[DFT-r2SCAN] Hf4IrPt3 (Pmm2, #25): small-sphere absorption in water over the 400–700 nm range = 15 μm²/μm³, small-sphere absorption in water over the 700–1350 nm range = 5.8 μm²/μm³
[DFT-r2SCAN] Mg3Pd4Al2 (P-3m1): small-sphere absorption in water over the 400–700 nm range = 34 μm²/μm³, small-sphere absorption in water over the 700–1350 nm range = 2.5 μm²/μm³